Simulation summary

| compound | symmetry | system | theory | remark | result |
|---|---|---|---|---|---|
| cubic PtAl2 (platinum dialuminide) | Fm-3m | V_Al–I complex, iodine with 4 Pt and 6 Al in its coordination shell | DFT (r2SCAN) | not checked against measurements; the lowest interstitial has a host atom off its site, which may take a high barrier to reach; in the undisturbed crystal it would dissolve less, bind to vacancies much more strongly and perhaps move faster | interstitial I–vacancy binding energy without zero-point correction (positive = attractive) 1.59 eV; interstitial I–vacancy binding energy including zero-point energy (positive = attractive) 1.58 eV |
| tetragonal AlTiN2 | I41/amd | V_Al–I complex, I next to 6 N and 1 Ti, one Ti atom moved from its own site to a site of Al | r2SCAN+rVV10 on rescaled r2SCAN geometries | not checked against measurements; the small cell strains the interstitial, raising its energy; the lone vacancy reconstructs, with one Ti atom moved from its own site to a site of Al | interstitial I–vacancy binding energy without zero-point correction (positive = attractive) 4.23 eV; vacancy trap binding energy for the iodine interstitial (attraction positive, r2SCAN ZPVE included) 4.23 eV |